Calculated properties

hexagonal Al3Ir (space group P63/mmc, no. 194), Pb incorporated on the Al sublattice (3-fold site), 4.17% Pb-doped; DFT-HSE06; density of states within about 0.4 eV of the Fermi energy 0.127 states/eV per atom
tetragonal NiSiP2 (space group P-4m2, no. 115), neutral P-on-Ni antisite defect, supercell of 32 atoms; optB86b-vdW; density of states within about 0.4 eV of the Fermi energy 0.344 states/eV per atom